First-principles data

formula	symmetry	functional	electron effective mass [electron masses]
HfSn2S3Se3	#156	TM	0.45
Cd3Zn2Se2Te3	#160	HLE16	0.17
In4AlP5	#160	r²SCAN+SOC	0.11
CsAuS2	P4/mbm	r2SCAN meta-GGA	0.61